DFT results

the reaction CH2N* → CH2* + N* on Mo(110)
functional: r2SCAN+rVV10//rev-vdW-DF2
remark: the same calculation in rev-vdW-DF2 missed its lab check
E_TS − E_IS, with the adsorbed reactant as initial state: 0.96 eV

reaction Ru(Me-amd)2* → Ru(Me-amd)* + Me-amd* on Ru(10-15), Me-amd: N,N'-dimethylacetamidinate
functional: r2SCAN+rVV10//rev-vdW-DF2
remark: the same calculation in rev-vdW-DF2 missed its lab check; the barrier may be too low, as DFT didn't follow the whole path; the barrier may be far too high, as the path may not begin at the reactant's lowest pose
E_TS − E_IS, with the adsorbed reactant as initial state: 0.28 eV